DFT results

Formula & Symmetry & Case & Method & Remark & Result \\
\hline
nitrogen substituting for oxygen in amorphous gallium zinc oxide with Ga:Zn = 1:5 & - & site-averaged value & HSE06 & a learned potential made the glass; not checked against measurements, and a related check on crystals missed & E(1+/1-) - E$_{VBM}$ 1.43 eV \\
α-Al2O3 & R-3c & Fe on Al's site, net spin 4 μB at charge +1 and 5 μB at charge 0, in a metastable form at charge +1 & r2SCAN + one-dimensional multiphonon theory with HSE06 coupling & the carrier changes its orbital on the way; from an extrapolated curve; other routes probably dominate; such values missed their lab check badly, and real capture can be far faster & direct non-radiative multiphonon capture cross-section for holes at 300 K, defect initially in charge state 0 9.3e-19 cm² \\
a-InGaO (In:Ga = 3:1) & - & O atom (of those within 4 Å) whose 1s level changes most at an O vacancy (charge 0) & r2SCAN with a full core hole & such values missed their lab check; a learned potential made the glass; some sites may ionize in a larger cell; some sites aren't minima in HSE06; some sites include a lasting rearrangement of the glass & O K-edge XAS leading-edge position at a cross section of 0.25 Mb, averaged across 14 absorbing sites, with 1 eV broadening and energies calibrated to the measured ZnO peak 531.30 eV; onset energy E$_{onset}$ of the O K absorption edge at 0.25 Mb (smallest of 14 site values, 1 eV broadening, calibrated against the measured ZnO peak) 529.87 eV; oxygen K-edge X-ray absorption threshold, highest of 14 sites, taken where the cross section reaches 0.25 Mb with 1 eV broadening and calibration against the measured peak of ZnO 531.93 eV; 1σ width of the distribution of O K-edge absorption onset energies over 14 sites 0.53 eV; site-averaged oxygen K-edge X-ray absorption onset for the 5 atoms bound to 2 indium and 1 gallium (taken at 0.25 Mb after 1 eV broadening and calibration to the experimental peak of ZnO) 531.62 eV; ⟨E$_{onset}$⟩ of the O K edge (mean of 4 sites coordinated to 3 In, σ$_{abs}$ = 0.25 Mb, broadening 1 eV, aligned to exp. ZnO peak) 530.83 eV \\
Cu_4 cluster on a 1T-SnS$_2$ monolayer & - & lowest-energy geometry found, no chemical reaction with the support & PBEsol & the same calculation in r2SCAN+rVV10 missed its lab check; a much lower form may have been missed; rests on an intact structure that is metastable against reacting with the surface & dissociation energy for loss of one atom as an isolated adatom -0.05 eV \\
bare Pt(111) & - & one impact of a neutral 6.8 eV Xe atom, incident at 45° from the normal, on a line that passes 1.59 Å from Pt at the top and 1.69 Å from Pt at the top, slab at 0 K & r2SCAN molecular dynamics & not checked against measurements; one trajectory, not a mean & final kinetic energy of the scattered Xe atom 3.93 eV; percentage of initial kinetic energy retained by the reflected xenon 57.7 %; θ$_f$ (scattered Xe, from normal) 56 °; scattering angle of reflected Xe relative to the incident direction 80 ° \\
amorphous In-Ga-Zn-O (In:Ga:Zn = 5:1:3) & - & O vacancy (charge +1; the missing O was bonded to 3 In and 1 Zn; nearest metals In at 1.9 Å, In at 2.1 Å, In at 2.7 Å, Zn at 2.7 Å and In at 3.6 Å) & r²SCAN & not checked against measurements; a learned potential made the glass; it may ionize in a larger cell; this form is never the stable one in HSE06 & In, Ga and H hyperfine-induced ESR width (SD of the full spectrum about its centre) 252.1 mT; standard deviation σ of the entire In, Ga and H hyperfine pattern in ESR after removing the nucleus with the largest contribution 51.5 mT; effective fraction of the ~170-atom cell over which the spin is delocalised (participation ratio) 0.056 \\
V_O in amorphous In-Ga-Zn-O (In:Ga:Zn = 3:1:2 at. ratio) & - & model 4 (168 atoms/cell) & HSE06 (relaxed in HSE06) + transition-state theory with r2SCAN prefactors & a learned potential made the glass; not checked against measurements; corrected for the glass's own relaxation & log10 defect diffusivity (cm²/s), 100 °C, E$_F$ at conduction band minimum, trapping at q = 0 -24.1; log10 defect diffusivity (cm²/s), 200 °C, E$_F$ at conduction band minimum, trapping at q = 0 -19.1; log10 defect diffusivity (cm²/s), 300 °C, E$_F$ at conduction band minimum, trapping at q = 0 -15.8; log10 defect diffusivity (cm²/s), 400 °C, E$_F$ at conduction band minimum, trapping at q = 0 -13.6 \\
gas-phase reaction Sn(iBu)Cl3 → SnHCl3 + Me2C=CH2 & - & - & CCSD(T)//PBE0-D3(BJ) & not checked against measurements & enthalpy of activation, ΔH‡, at T = 298 K for one step 269.9 kJ mol⁻¹ \\